DFT results

## Sr3WO6 in Cc
r2SCAN meta-GGA results
electron DOS effective mass: 2.5 m₀
electron effective density of states (Nc) at 300 K: 9.8e+19 cm⁻³
energy separation between the two lowest conduction bands: 0.03 eV
mh*: 43 m₀
valence-band density-of-states effective mass: 15 m₀
effective density of states at the valence band edge at 300 K: 1.4e+21 cm⁻³

## Na2LiB5P2O14 in P21/m
r2SCAN meta-GGA results
electron DOS effective mass: 0.66 m₀
electron effective density of states (Nc) at 300 K: 1.3e+19 cm⁻³
energy separation between the two lowest conduction bands: 1.35 eV
mh*: 11 m₀
valence-band density-of-states effective mass: 8.1 m₀
effective density of states at the valence band edge at 300 K: 5.8e+20 cm⁻³